Calculated properties

* beta-silver molybdate: derived from the RPA on the volume (on PBEsol's orbitals) theoretical density from the RPA equilibrium volume 6.11 g/cm3 [measured: density = 6.18 g/cm³ (cubic, 298 K)]